DFT results

[HSE06 ΔSCF on r2SCAN+rVV10 geometries] amorphous HfO2 with 6.7 F per nm², surface Hf atom (bonded to 5 O and F, and to O of the adsorbate; 3.3 Å below the adsorbate-free surface's top heavy atom) beside reacted HCOOH (split into CHO2 (on Hf) and H (on O)), coverage 0.84 per nm² (remark: its lab check passed, but had no case like this; one small patch, and a learned potential made the glass; the surface is metastable, as it has a lower form; other products may be lower; less sure for a transition metal in a compound): Hf 4f7/2 CLS relative to the substrate component = 0.67 eV
[r2SCAN ΔSCF on r2SCAN+rVV10 geometries] amorphous SiO₂ with 4.1 F atoms/nm², Hf atom (bonded to 4 N, and to O of the surface) of intact adsorbed Hf(NEtMe)4, surface coverage 0.69 nm⁻² (remark: not checked against measurements; one small patch, and a learned potential made the glass; the surface is metastable, as it has a lower form; less sure for a transition metal in a compound): Hf 4f7/2 core-level shift with respect to Hf bound to 4 N in gas-phase TEMAH = 1.09 eV, initial-state Hf 4f7/2 CLS referenced to Hf bonded to 4 N in Hf(NEtMe)4 vapor = 1.63 eV, final-state part of the Hf 4f7/2 CLS vs. Hf bonded to 4 N in gas-phase TEMAH = -0.54 eV
[RPBE ΔSCF on r2SCAN+rVV10 geometries] Mo(110) with half a monolayer of O adsorbed at three-fold hollows in a (2×1) pattern, Hf atom (bonded to 4 N, and to 2 O of the surface) of intact adsorbed Hf(NEtMe)4, surface coverage 0.55 nm⁻² (remark: not checked against measurements; at best metastable, as a reacted form is lower; less sure for a transition metal in a compound): core-level Hf 4f7/2 binding-energy shift (relative to Hf bonded to 4 N in gaseous Hf(NEtMe)4, after adding the adsorbate-free surface's work function) = 0.48 eV
[PBEsol ΔSCF on r2SCAN+rVV10 geometries] hydroxylated monoclinic ZrO2(001), with 7.5 bridging OH per nm², Hf atom (in Cl2HHfO; bonded to O and 2 Cl, and to 3 O of the surface) of the adsorbed product of the step O-HfCl3* + H2O → O-HfCl2(OH)* + HCl (earlier: HfCl4 binds at O-H and loses Cl as HCl), coverage 0.93 per nm² (remark: not checked against measurements; the product may have lower forms; less sure for a transition metal in a compound): Hf 4f7/2 core-level shift with respect to Hf bound to 4 Cl atoms in gaseous HfCl₄ = -2.55 eV
[PBEsol ΔSCF on r2SCAN+rVV10 geometries] β-Si3N4(0001) with 6.0 F and 6.0 NH per nm², Hf atom (bonded to 4 F, and to F of the surface) of intact adsorbed HfF4, coverage 0.67 per nm² (remark: not checked against measurements; less sure for a transition metal in a compound): Hf 4f7/2 core-level shift with respect to Hf bound to 4 F atoms in gaseous HfF₄ = -1.48 eV